Calculated properties

r²SCAN gives Cs3HSe2O8 phase III (remark: has imaginary modes) a high-frequency relative permittivity of 2.52, an index of refraction (n) of 1.59, a Δn of 0.046, a sub-bandgap reflectance of 0.052, an electronic polarizability volume of 22.0 Å³ per formula unit and a highest polar LO phonon frequency of 1556 1/cm.
HSE06 with spin–orbit coupling gives free carriers (electrons) in Sr4Al6O12Te [I-43m] a S at carrier concentration 1e+18 cm⁻³ and T = 900 K of -513 μV/K, a S at carrier concentration 1e+19 cm⁻³ and T = 900 K of -317 μV/K and a S at carrier concentration 1e+20 cm⁻³ and T = 900 K of -139 μV/K.
r²SCAN predicts that Na6CeO5 [I4mm] has a highest phonon frequency ω_max of 605 1/cm, a highest zone-centre LO frequency of 598 1/cm, a centroid of the phonon DOS of 249 1/cm, a Debye temperature from the mean lattice vibrational frequency of 478 K, a max. phononic bandgap width of 19 1/cm and a phonon zero-point energy EZP of 46.3 meV/atom.
r²SCAN predicts that La3Ga5ZrO14 [P321] (at 300 K) has a κL,a of 1.2 W/(m K), a κ_lat (b axis) of 1.2 W/(m K) and a lattice thermal conductivity along the c axis of 1.8 W/(m K).